Calculated properties

Fe53As (R32) / r²SCAN / bulk modulus: 156 GPa
Al2WO6 (P-31m, no. 162) / r²SCAN+U / bulk modulus: 271 GPa
CaH2P2O7 (C2/c) / r²SCAN / bulk modulus: 51 GPa
inverse perovskite Sc3InN / r²SCAN / bulk modulus: 113 GPa
WRh2Zn (I4/mmm, no. 139) / r²SCAN / bulk modulus: 262 GPa
CuRhTe4 (P21/c) / r²SCAN / bulk modulus: 75 GPa
ordered Sn0.25Ge0.5Si0.25 (I-42d, no. 122) / r²SCAN / bulk modulus: 68 GPa
Tm6Cu2Al (Immm, no. 71) / r²SCAN+rVV10 / bulk modulus: 63 GPa
GdCuGa2 (Cmcm) / r²SCAN / bulk modulus: 91 GPa
Cr3N (P6_322, no. 182) / GGA-PBEsol / bulk modulus: 294 GPa
D03 LaMg3 / r²SCAN / bulk modulus: 39 GPa
Sc4GaTe3 (P2/c, no. 13) / r²SCAN+rVV10 / bulk modulus: 67 GPa
AgFeV2O7 (P-1, no. 2) / r²SCAN+U / bulk modulus: 90 GPa
NbRhGe (Pnma) / r²SCAN+rVV10 / bulk modulus: 227 GPa
Sc16Cu32AgGa15 (Im-3m, no. 229) / r²SCAN / bulk modulus: 119 GPa
BaZr5O11 (P21/c) / r²SCAN / bulk modulus: 111 GPa